Computed values

RuCp2 adsorbed on Ru(10-15) precovered with 8.9 NH per nm², 1.69 nm² cell; RPBE//rev-vdW-DF2 (remark: the same calculation in rev-vdW-DF2 missed its lab check on clean surfaces; an adsorbed state may be short-lived; it binds differently on the clean surface); shift in adsorption energy vs. the clean surface (positive if weaker) 0.97 eV
combined attack of HF and H3O⁺ on a Ti(OH)2F-OTi(OH)3 cluster representing TiO2 with Ti–O bond rupture in aqueous medium, 3 further explicit waters, etchant at 1 mol/L, its parts already together, a path on which the metal first binds the new group; ωB97M-V/SMD//B3LYP-D4 (remark: this method missed its lab check; includes the metal's uptake of water; the metal may hold too few waters; forms with a further bridge, which can be much lower, were left out); ΔG of the reactant complex vs. separated reactants (25 °C) -53.1 kJ mol⁻¹; free energy of TS1 (Ti–F formation with H transfer) relative to the isolated reactants at 25 °C -24.7 kJ mol⁻¹; ΔG of the intermediate vs. separated reactants (bond intact, new ligand other than H2O on the metal, 25 °C) -94.6 kJ mol⁻¹; G_rel(TS2) at 25 °C (Ti–O bond rupture, isolated reactants = 0) -40.4 kJ mol⁻¹; free energy of the product complex with respect to the isolated reactants at 25 °C -60.1 kJ mol⁻¹
reaction Ru(chd)(CO)3* → Ru(chd)(CO)2* + CO* on Al-terminated RuAl(100) precovered with 16.1 H per nm², 1.61 nm² cell, chd: 1,3-cyclohexadiene; rev-vdW-DF2 (remark: this method missed its lab check on clean surfaces' barriers; the saddle has no imaginary mode on a rigid slab; the saddle is mainly another motion than the bond's breaking); reaction barrier measured from the adsorbed reactant 0.25 eV; apparent activation energy relative to the gas-phase reactant -1.83 eV; change in apparent activation energy relative to the clean surface, both measured from the gas phase -0.91 eV
Ir substituting for one Mo atom at a depth of 1.4 Å in Mo(100); BEEF-vdW on rescaled rev-vdW-DF2 geometries (remark: the same calculation in rev-vdW-DF2 missed its lab check on pure metals); substitutional energy of Ir at the Mo site (μ_Ir and μ_Mo from the pure solids) 0.22 eV; ΔE_seg (this site minus the equivalent site at 4.6 Å depth) 0.14 eV
Si0.5Ge0.5(100) with OH on the Si atom and H on the Ge atom of every dimer, alternating sides along the row, band of the Si-O stretch of O bonded to Hf and Si (mixed with the Hf-O stretch of O bonded to Hf and Si; one mode per cell) at the reacting site after the step O-H* + HfCl4 → O-HfCl3* + HCl, 1.2 nm² cell; rev-vdW-DF2 (remark: one random arrangement of the alloy; the product may have lower forms); harmonic frequency ω 932 cm⁻¹
a-InZnO (In:Zn = 1:3), Zn atom (bonded to 5 O; 3.58 Å from the defect) at an O vacancy holding one H (charge -1; as H on metal; the missing O was bonded to 1 In and 3 Zn; nearest metals In at 1.5 Å, Zn at 1.8 Å, Zn at 1.9 Å, Zn at 2.2 Å and In at 3.3 Å); HSE06 on r2SCAN geometries (remark: such values missed their lab check; a learned potential made the glass; it may ionize in a larger cell; metals trap two of the electrons, and in HSE06 such forms are almost never as stable as charge +1); ⁶⁷Zn C_Q -12.6 MHz
rhombohedral perovskite lanthanum aluminate, Ge substituting for Al, with the pure elements as reservoirs; r2SCAN with HSE06 band edges (remark: not checked against measurements); ΔH_f (E_F = E_VBM + E_g/2) 3.99 eV; favoured charge state with the Fermi energy at the middle of the band gap 1 e
a-InGaO (In:Ga = 1:5), O atom (bonded to 3 Ga; 3.61 Å from the defect) at interstitial H (charge -1; as H on metal; nearest metals Ga at 1.7 Å, Ga at 1.8 Å, Ga at 2.7 Å, Ga at 3.2 Å and Ga at 3.2 Å); HSE06 on r2SCAN geometries (remark: such values missed their lab check; a learned potential made the glass; usually not the lowest form at this charge); oxygen-17 quadrupolar coupling C_Q 5.31 MHz
CoH(PF3)4 adsorbed on Co/Si-terminated CoSi(100) precovered with 6.4 Cl per nm², 1.56 nm² cell; RPBE//rev-vdW-DF2 (remark: the same calculation in rev-vdW-DF2 missed its lab check on clean surfaces); adsorption energy ΔE_ads (exothermic negative) 0.34 eV; shift in adsorption energy vs. the clean surface (positive if weaker) -0.24 eV
amorphous indium gallium zinc oxide with an atomic ratio of In:Ga:Zn = 2:1:1, In atom (bonded to 6 O; 3.93 Å from the defect) at an O vacancy (charge +2; the missing O was bonded to 2 In and 1 Ga; nearest metals In at 2.0 Å, In at 2.3 Å, Ga at 2.5 Å, In at 3.1 Å and In at 3.4 Å); r2SCAN meta-GGA (remark: not checked against measurements; a learned potential made the glass; includes a lasting rearrangement of the glass; without the cell's charged background, about 0.2 eV higher per unit of positive charge; with the core hole its sign may differ); initial-state ΔBE(In 1s) vs. the In mean in the defect-free film 0.10 eV; initial-state ΔBE(In 1s) vs. the same atom without the defect -0.12 eV
(001)-oriented polar orthorhombic HfO2 (space group Pca2_1) between short-circuited nitrogen-terminated VN(111) electrodes, 8 cation planes thick, rock-salt VN strained to fit the film, abrupt single-domain model, polarization counted from cubic fluorite; PBEsol with a finer k-mesh on r2SCAN+rVV10 geometries (remark: the same calculation in HSE06 missed its lab check; an electrode reconstructed); hole barrier Φ_h at the interface with positive bound polarization charge 0.49 eV
antipolar Pbca Hf0.5Zr0.5O2 (100) slab in vacuum (6 cation layers), indexed on a 10.0 × 5.2 × 5.1 Å cell, Hf and Zr in alternate planes, with 2 HCl taken up on each face per 27 Å² cell; one-shot HSE06 on r2SCAN+rVV10 orbitals and geometries (remark: not checked against measurements); surface energy γ (mean of both faces, relative to the crystal and free HCl at 0 K) -0.14 J/m2; E_rel w.r.t. monoclinic P21/c bulk and HCl(g) at 0 K 16.6 meV per cation; ΔE_bulk of the parent phase relative to the m-phase (P21/c) 54.8 meV per cation